First-principles data

Task: estimate the hybrid DFT (HSE06) result for a Hf-site vacancy in orthorhombic hafnium oxide (HfO$_2$) (space group Pca2$_1$) (charge -1, spin 1/2, about C1 symmetry, nucleus: Hf with 7 O at 2.06 to 2.39 Å, 3.23 Å from the atom with the most spin) (remark: the state is in doubt; the electron may be partly the host's own; the isotropic part lacks core polarization).
Answer: principal ¹⁷⁷Hf hyperfine value (smallest in size) -4.83 MHz, principal ¹⁷⁷Hf hyperfine value (middle in size) -4.95 MHz and principal ¹⁷⁷Hf hyperfine value (largest in size) -5.25 MHz